With AM05, we obtain for Cd2PH (P-6m2, #187) (at 6 GPa) a mean density of states in a window of roughly ±0.2 eV centred on EF of 0.081 states/eV per atom.
Calculations on RuAs (P6_3/mmc, #194) with PBEsol yield a mean density of states in a window of roughly ±0.2 eV centred on EF of 0.698 states/eV per atom, a mean carrier speed at the Fermi energy of 4.480 10⁵ m/s and a ΔE (vs. Pnma phase) of 153.3 meV/atom.
With revPBE, we obtain for MoSnCu2Se6 (R3, #146) (using the Cu2SnMoS6 cell parameters) a mean density of states in a window of roughly ±0.2 eV centred on EF of 0.400 states/eV per atom.
With r2SCAN, we obtain for beta-Sn (I41/amd) (+2% biaxial strain in the (001) plane, other dimensions held) a mean density of states in a window of roughly ±0.2 eV centred on EF of 0.486 states/eV per atom and a mean carrier speed at the Fermi energy of 12.79 10⁵ m/s.
Calculations on HfN (P6_3/mmc, #194) with PBE yield a mean density of states in a window of roughly ±0.2 eV centred on EF of 0.260 states/eV per atom.
Calculations on a freestanding sheet of ordered W0.5Mo0.5Te2 with PBE yield a mean density of states in a window of roughly ±0.2 eV centred on EF of 0.173 states/eV per atom.
With PBEsol, we obtain for Ti5CN4 (C2/m, #12) ((001) plane strained biaxially by -3%, remaining dimensions unchanged) a mean density of states in a window of roughly ±0.2 eV centred on EF of 0.331 states/eV per atom, a strain energy of 42.83 meV/atom and a mean biaxial stress (tension positive) of -25.93 GPa.
Calculations on InPt4Gd (F-43m, #216) with PBEsol+U yield a mean density of states in a window of roughly ±0.2 eV centred on EF of 0.550 states/eV per atom, a spin polarization near EF of 6.57 % and a largest local spin magnetic moment μ_spin of 6.893 μB.